Simulation summary

According to GGA-PBEsol, Cs1 H6 K1 Pd1 in F4̄3m, cubic has a relative permittivity εr (electronic contribution, averaged over directions) of 2.892, a n∞ (orientational average) of 1.700 and a birefringence n∥ − n⊥ relative to the optic axis of 0.000.
According to EV93, As3 Bi1 Se6 in P2₁/m, monoclinic has a hole effective mass (harmonic mean over directions) of 0.577 m0.
At the r²SCAN level, neutral antisite Pd on the Ga sublattice (Pd_Ga) in Cu1 Ga1 Pd6 in P4/mmm, tetragonal (32-atom simulation cell, with respect to the elemental phases) shows a formation enthalpy of 1.5 eV.
According to HSE06+D3(BJ), Hf3 S2 Se3 Ta1 Te3 in Pm, monoclinic has a formation energy per atom of -1.2 eV/atom.
At the SOGGA level, vanadium at the Co position in B2 CoAl (on 1 of 16 sublattice sites) (remark: doubtful: it includes the strain energy of another functional's geometry) shows an energy of substitution of 1.8 eV.
At the MEAM (force field) level, a Ni2 Pd13(100) slab in P1̄, triclinic (thickness t = 9.3 Å) shows a surface formation energy of 1.7 J/m2.
According to LDA, neutral antisite Rh on the Bi sublattice (Rh_Bi) (site 3 of 4) in Bi8 Rh3 Y4 in P4̄m2, tetragonal (30-atom simulation cell) has a density of states within about 0.4 eV of the Fermi energy of 0.739 states/eV per atom.
At the HSEsol level, a Ge1 Ni6 Te2(100) slab in I4mm, tetragonal (thickness t = 7.4 Å) shows an electron work function of 4.7 eV.
According to TASK, a neutral Al monovacancy (V_Al) in Al6 Ba2 Cu1 Pd1 in R3̄m, rhombohedral (40-atom simulation cell) has a density of states within about 0.4 eV of the Fermi energy of 0.257 states/eV per atom.
At the HSE level, the (010) surface of BaScAuSe3 in P21/m (6.1 Å film) shows a nearest-neighbor distance averaged over all atoms of 2.633 Å, an extent of the slab's atomic coordinates along the surface normal of 5.119 Å and a minimum interatomic distance of 2.456 Å.
At the MACE-MPA-0 (machine-learned potential) level, the (010) surface of HfCrSi in Pnma (6.8 Å film) shows a surface formation energy of 2.2 J/m2.
According to GAM, neutral antisite Se on the S sublattice (Se_S) (site 5 of 5) in Hf2 S5 Se3 Ta2 in P3m1, trigonal (36-atom simulation cell, with respect to the elemental phases) (remark: doubtful: it includes the strain energy of another functional's geometry) has a formation enthalpy of 0.4 eV.
At the HSE level, Cd1 Hg1 S2 Te8 Zn8 in Cm, monoclinic (remark: doubtful: it includes the strain energy of another functional's geometry) shows an alloy formation enthalpy from the R3m parent compounds HgZn₄STe₄ and CdZn₄STe₄ of -0.042 meV/atom.
At the r²SCAN level, the (110) surface of BaPdIn in P213 (10.1 Å film) shows an electron work function of 2.5 eV.
At the r2SCAN+rVV10 level, Pb at the Al position (Pb_Al) (site 3 of 3) in Al6 Ru1 in Cmcm, orthorhombic (on 1 of 24 sublattice sites) shows an energy of substitution of 2.0 eV.
According to GGA-PBEsol, Nb1 O4 Y1 in P2/c, monoclinic has a B0 of 161 GPa.
According to mTASK, a Cu2 Ti1(101̄0) slab in P6/mmm, hexagonal (thickness t = 3.6 Å) has an electron work function of 4.4 eV.
According to HSE, a slab cut parallel to the (101̄0) plane of As1 Hf1 Rh1 (film thickness ~11 Å, plane indexed on the ordered lattice) has a theoretical VBM–CBM gap of 0.0 eV.
At the r²SCAN level, wolframite-type ScTaO₄ in P2/c, monoclinic shows an absorption edge at α = 10 μm⁻¹ of 4.908 eV, a spectral reflectance at 589 nm of 14.77 %, a n(589 nm) of 2.248, a 589 nm extinction coefficient of 0.000, a n(193 nm) of 2.449 and a 193 nm extinction coefficient of 1.587.
At the HSE level, O4 Sn1 Zr1 in Pmma, orthorhombic shows an average volume per atom of 12 Å^3/atom.
According to HSE, Ti at the vanadium position (Ti_V) in C1 N1 V1 Zr1 in R3̄m, rhombohedral (on 1 of 8 sublattice sites) has a density of states within about 0.4 eV of the Fermi energy of 0.283 states/eV per atom.
According to LDA, a Ba1 O2 Y2(100) slab in I4/mmm, tetragonal (thickness t = 7.9 Å) has a surface formation energy of 1.0 J/m2.
At the LDA level, Al1 Ga5 Sn1 in P4/mmm, tetragonal shows a density of states within about 0.4 eV of the Fermi energy of 0.402 states/eV per atom.
According to r2SCAN+D3(BJ)-ATM, a Hg1 S2 Zn1(010) slab in Pmc2₁, orthorhombic (thickness t = 20.7 Å) has a surface formation energy of 0.4 J/m2.